[hybrid DFT (HSE06)] sapphire (alumina), Y_Al–C_Al complex, charge +2, spin 1/2, about C1 symmetry, nucleus: C with 3 O at 1.29 to 1.30 Å, part of the defect, 2.99 Å from the atom with the most spin: isotropic ¹³C hyperfine coupling constant = -0.04 MHz, axial component b of the carbon-13 hyperfine tensor (A∥ = a + 2b) = 0.61 MHz, Voronoi atomic spin population ρ = 0.000 electrons
[PBEsol on HSE06 geometries] wurtzite AlN (P63mc), Ti on Al's site next to Zn on Al's site, charge +1, spin 1/2, about Cs symmetry, nucleus: Al with 4 N at 1.87 to 1.91 Å, 1.91 Å from the atom with the most spin (remark: the isotropic part lacks core polarization): ²⁷Al Fermi contact coupling A_iso = -15.3 MHz, ²⁷Al anisotropic hyperfine constant b (A∥ = a + 2b) = 0.85 MHz
[r²SCAN+rVV10 on rev-vdW-DF2 geometries] monoclinic ZrO2(-111) hydroxylated to 4.5 bridging OH nm⁻², ordered monolayer of the silanetriol C6H8O3Si (O-H* + R-Si(OH)3 → O-Si(OH)2R* + H2O, R = phenyl), areal density 4.51 nm⁻², 2-molecule supercell (remark: this kind of calculation missed its lab check; such changes were mostly too negative; the silanes aren't cross-linked; includes a rearrangement of the surface): ΔWF upon coating (vacuum-level offset, band bending not included) = -0.31 eV
[HSE06-D3(BJ)//r²SCAN+rVV10] non-crystalline SiO2 bearing 4.1 surface OH groups per nm², reaction (O)2Ta(NMe2)3* + H2O → (O)2Ta(NMe2)2(OH)* + HNMe2 (co-reactant's ligand exchange; following O-H* + Ta(NMe2)5 → O-Ta(NMe2)4* + HNMe2 and then O-H* + O-Ta(NMe2)4* → (O)2Ta(NMe2)3* + HNMe2; the grafted Ta is bonded to two O of the surface), 1.45 nm² supercell (remark: one patch of a glass that a learned potential made): lowest unoccupied orbital energy of the slab on the vacuum scale after the step, once any gaseous product has left = -1.63 eV
[DFT (r2SCAN)] OsAl (Pm-3m), K migration by the vacancy mechanism, on Os's site, paired with a vacancy of Os: Q_B(K, TS) from Bader charge analysis = 0.47 e, transition-state potassium magnetic moment = 0 μ_B, relaxation volume at the saddle point = 15.8 Å3, minimum K-Al distance at the transition state = 2.72 Å, minimum K-Os distance at the transition state = 2.97 Å
[PBE0-D3(BJ)/SMD//B3LYP-D4 with no outer waters and a literature proton hydration energy] aqueous [TiOCl3(H2O)2]⁻/[TiCl3(OH)2(H2O)]²⁻ couple (remark: the same calculation in ωB97M-V/SMD missed its lab check; the method's mean absolute error on like measurements is 0.38 V): standard half-cell reduction potential versus SHE = -0.82 V
[rev-vdW-DF2 on r²SCAN+rVV10 geometries] single Li atom on unsupported pristine trigonal-prismatic (1H) monolayer WSe2 at 2% equibiaxial tensile strain (remark: the same calculation in r2SCAN+rVV10 missed its lab check): binding energy at the most stable site, relative to the free atom (positive = bound) = 1.32 eV, transition-state energy relative to the isolated atom, for passage through the sheet = 1.47 eV
[r²SCAN on r²SCAN+rVV10 geometries] bare Al(111), surface Al atom (bonded to 9 Al, and to Cl of the adsorbate; 0.2 Å above the adsorbate-free surface's top heavy atom; one of 2 alike) beside intact adsorbed SiHCl3, coverage 0.91 per nm² (remark: partly dissociated, with a bond stretched by over 18%; at best metastable, as a reacted form is lower): ground-state partial charge on Al from Bader analysis = 0.58 e, QTAIM charge of Al in the presence of the core hole, including the hole's charge = -0.67 e
[RPBE on r²SCAN+rVV10 geometries] shorted parallel-plate capacitor made of (0001)-oriented WZ ZnO and (111)-oriented, tantalum-terminated TaC electrodes, monodomain film 8 cation layers thick, rock-salt-type TaC strained into registry with it (remark: the same calculation in HSE06 missed its lab check; an interface reacted; sensitive to the k-mesh; carriers spilled into the film in r2SCAN+rVV10, so barriers and fields reflect a pinned band edge, not the interface): n-type Schottky barrier with polarisation pointing away from the interface = -1.00 eV, Φ_n (P pointing toward the interface) = -0.15 eV, Schottky barrier for holes Φ_Bp (P away from the contact) = 1.91 eV, Φ_p (P pointing toward the interface) = 1.05 eV
[DFT (r2SCAN)] TiB2 (P6/mmm), interstitial Au (remark: not checked against measurements; may not be converged with the cell's size; it pushes an atom of B off its site): dissolution energy of Au, referenced to bulk Au = 11.50 eV
[LAK on r²SCAN geometries] amorphous oxide of In and Zn in the atomic ratio 2:1, O atom (of those within 4 Å) whose 1s level changes most at an O vacancy holding one H (charge -1; with two electrons trapped on metals) (remark: such values missed their lab check; a learned potential made the glass; most sites may ionize in a larger cell; some sites aren't minima in HSE06; some sites include a lasting rearrangement of the glass; most sites are probably less stable than at charge +1): mean absolute ¹⁷O NQCC (C_Q) for the 3 sites with a first coordination shell of 3 In and 1 Zn = 2.17 MHz, site-averaged ¹⁷O quadrupolar coupling magnitude abs(C_Q) over 5 sites bonded to 4 In = 2.18 MHz
[DFT (r2SCAN)] wurtzite gallium nitride, Si_Ga–Be_Ga complex, charge 0, Cs symmetry, atom: the defect's Be, with 4 N as neighbours: largest principal self-force constant with all other atoms frozen = 11.4 eV/Å², on-site force constant along the intermediate principal axis (all other atoms fixed) = 10.5 eV/Å², self-force constant along the softest principal axis with the rest of the lattice frozen = 6.39 eV/Å²
[DFT (PBEsol)] titanium disilicide (Fddd), C54 structure with b shortest and c longest, loaded in isotropic tension (remark: past the first instability in r2SCAN): σ_hyd (tensile, mean linear strain 10%) = 22.7 GPa, σ_hyd (tensile, mean linear strain 11%) = 22.9 GPa, σ_hyd (tensile, mean linear strain 12%) = 23.0 GPa, σ_hyd (tensile, mean linear strain 14%) = 23.1 GPa, σ_hyd (tensile, mean linear strain 16%) = 22.8 GPa, σ_hyd (tensile, mean linear strain 18%) = 22.3 GPa
[r²SCAN with semicore states] amorphous oxide of Ga and Zn in the atomic ratio 5:1, Ga atom (bonded to 5 O at 1.86 to 2.13 Å), sample 6, generated by quenching, no defect introduced (remark: such values missed their lab check; a learned potential made the glass): gallium-71 quadrupolar coupling C_Q = -21.2 MHz
[rev-vdW-DF2] N adatom on the Mo(110) surface with an initial CH2CHCH2 areal density of 2.7 nm⁻², surface cell area 1.12 nm² (remark: this method missed its lab check on clean surfaces): formation energy w.r.t. NH3(g) + H2(g) = -0.97 eV, adsorption energy difference from the bare surface (positive if weaker) = -0.03 eV
[hybrid DFT (HSE06)] an N vacancy near the interface of HfO2 on GaN(0001), 1.5 Å into the GaN from interface 1, the Ga face, (0001), of GaN against HfO2 (remark: one site in one model; a metastable level; the defect moves or rebonds away from this site; includes a wider rearrangement of the stack; this method missed its lab check): E_t − E_v (+3/+2), GaN = 1.89 eV, E_t − E_v (+2/+1), GaN = 1.46 eV
[HSE06-D3(BJ)//r²SCAN+rVV10] clean (001) surface of germanium with 2×1 periodicity, reaction H2Se(g) → SeH* + H* (dissociative adsorption) at neighbouring atoms of two dimers in one row (bare Ge and bare Ge), 2.56 nm² surface cell (remark: r2SCAN+rVV10 missed its lab check on barriers): activation energy with respect to the adsorbed reactant = 0.14 eV, E_TS relative to separated reactants = -0.82 eV, activation energy of the reverse reaction = 0.92 eV
[rev-vdW-DF2] formation of 2 H* from surface-bound H2 on the (10-15) facet of Ru with an adlayer of 2.4 acetylacetonate ligands per nm², 1.69 nm² cell, acac: acetylacetonate (remark: this method missed its lab check on clean surfaces' barriers; the clean surface's cell may differ in width): transition-state energy relative to that on the clean surface, both referenced to the gas phase = 0.06 eV
[HSE06 on r²SCAN geometries] amorphous In-Ga oxide (In:Ga = 1:1), O atom (bonded to 2 In and 1 Ga; 2.47 Å from the defect) at an O vacancy (charge 0; the missing O was bonded to 3 Ga; nearest metals Ga at 1.5 Å, Ga at 1.6 Å, Ga at 2.4 Å, In at 3.4 Å and Ga at 3.4 Å) (remark: such values missed their lab check; a learned potential made the glass; the sign means little, as η is near 1): C_Q (e²qQ/h) of ¹⁷O = 4.00 MHz
[PBE0-D3(BJ) on r²SCAN+rVV10 geometries] a-GeO2, one HF molecule, most stable site in a single supercell, center 2.4 Å from the nearest unperturbed host atom, shortest guest–host distance d(H–O) = 1.45 Å (remark: not checked against measurements; a learned potential made the glass): binding energy of the dissolved species in the host (free gas as zero, negative if bound) = -0.55 eV
[RPBE//rev-vdW-DF2] decomposition of adsorbed CCHCHCCCHCHC to adsorbed CHCHCCCHCHC and adsorbed atomic carbon on the Ir(100) surface: activation energy from the adsorbed reactant = 1.39 eV
[r²SCAN on HSE06 geometries] o-hafnium oxide (Pca2_1), Zr_Hf–C_O complex, charge +1, spin 1/2, on the O site with 4 Hf at a mean 2.18 Å, about C1 symmetry, nucleus: Zr with 7 O at 1.97 to 2.80 Å and 1 C at 2.25 Å, part of the defect, 2.25 Å from the atom with the most spin (remark: the isotropic part is numerically unsure by about 3 MHz; the electron may be partly the host's own; the isotropic part lacks core polarization; in a test radical the isotropic part was over 25% off the all-electron value): a_iso(⁹¹Zr) = 7.64 MHz
[r²SCAN-D4/SMD//B3LYP-D4] aqueous oxidation of the Si-Sb bond of Si(OH)3-SbH2 (a cluster model of antimony-doped silicon) by H2O2, 1 M etchant, +3 explicit H2O, multi-step oxidation (remark: this method missed its lab check; the change with temperature is unreliable): per-bond log10 TST rate (rate in s⁻¹) for 1 M etchant at T = 80 °C = 3.2
[r²SCAN+rVV10] Ti(NMe2)4 adsorbed on fluorinated rutile SnO2(110), with 4.7 terminal F and 4.7 bridging F per nm², molecular adsorption, coverage 0.78 nm⁻² (remark: the gap nearly closes, so it's sensitive to the cell and method; at best metastable, as a reacted form is lower in r2SCAN+rVV10): net Bader charge of the adsorbate = 1.11 e, vacuum level shift ΔE_vac due to adsorption = -3.57 eV, adsorbate spin magnetic moment from Hirshfeld partitioning (absolute value) = 1.16 μ_B
[PBEsol on HSE06 geometries] HfSiO4 (I41/amd), Al on Si's site next to Ti on Hf's site, charge 0, spin 1/2, about Cs symmetry, nucleus: Hf with 8 O at 2.10 to 2.41 Å, 2.41 Å from the atom with the most spin: Voronoi atomic spin population ρ = -0.007 electrons
[r²SCAN with a full core hole] amorphous oxide of Ga and Zn in the atomic ratio 1:1, O atom (of a hydroxyl; neighbours Ga at 1.88 Å (which has 4 O), Zn at 2.00 Å (5 O); H at 0.966 Å; 0.97 Å from the defect) at interstitial H (charge +1; as a hydroxyl; nearest metals Ga at 2.4 Å, Zn at 2.4 Å, Ga at 3.0 Å, Zn at 3.1 Å and Zn at 3.5 Å), 1 eV line broadening, absolute energy scale set by the measured peak of ZnO (remark: not checked against measurements; a learned potential made the glass): O K-edge absorption cross section at the 1st of 2 peaks = 1.57 Mb, absolute height of the 2nd of 2 peaks in the oxygen K-edge absorption spectrum = 0.52 Mb
[DFT (r2SCAN)] tungsten trioxide (P2_1/c), point defect Fe_i: Q_Bader(Fe), q = +5 = 1.95 e, Q_Bader(Fe), q = +4 = 1.89 e, Q_Bader(Fe), q = +3 = 1.88 e, Q_Bader(Fe), q = +2 = 1.57 e
[r²SCAN on HSE06 geometries] A-type lanthanum oxide, point defect Co_La, charge -2, spin 1, about C1 symmetry, nucleus: La with 7 O at 2.38 to 2.76 Å, 4.78 Å from the atom with the most spin: Voronoi atomic spin population ρ = 0.002 electrons
[r²SCAN+rVV10 with HSE06 band edges] ordered GeSe0.25S0.75 (P-1), point defect Hf_Ge, ordered alloy, 2i site 3-fold coordinated by S, average bond length 2.44 Å, elemental reservoirs (remark: not checked against measurements): defect formation energy at mid-gap = -1.33 eV, stable charge state q at midgap E_F = 2 e
[DFT (r2SCAN)] magnesium oxide (Fm-3m), point defect O_i, charge -2, Td symmetry, local vibrational mode: the only one, 3-fold degenerate: fraction of the mode's kinetic energy localized on the defect's O atom = 0.63, fraction of the mode's kinetic energy on a Mg atom 1.83 Å from the defect's O atom (largest fraction among 4 such atoms) = 0.04, kinetic energy fraction of the mode localized on the 2nd largest contributor of the 4 Mg neighbors at 1.83 Å from the defect O = 0.04, fraction of the mode's kinetic energy on a Mg atom 1.83 Å from the defect's O atom (3rd largest fraction among 4 such atoms) = 0.04, 4th largest fractional contribution to the mode kinetic energy among the 4 Mg neighbours 1.83 Å away from the O of the defect = 0.04, fraction of the mode's kinetic energy on a nearby O atom (largest contribution among 3 such atoms) = 0.04
[LAK on r²SCAN geometries] amorphous In-Ga-Zn oxide (In:Ga:Zn = 2:1:3), O atom (bonded to 1 In and 2 Ga; 3.34 Å from the defect) at interstitial H (charge +1; as a hydroxyl; nearest metals Ga at 2.4 Å, Zn at 2.6 Å, Zn at 2.7 Å, In at 2.7 Å and Ga at 3.0 Å) (remark: such values missed their lab check; a learned potential made the glass): C_Q (e²qQ/h) of ¹⁷O = 4.55 MHz
[DFT (r2SCAN)] NbSi2 (P6222), Au migration by the interstitial mechanism: gold Bader net charge in the minimum-energy state = -2.46 e, magnetic moment of the gold atom in the minimum-energy configuration = 0 μ_B, relaxation volume in the lowest-energy state = 27.4 Å3, shortest Au-Si distance in the lowest-energy state = 2.27 Å, shortest Au-Nb distance in the lowest-energy state = 2.75 Å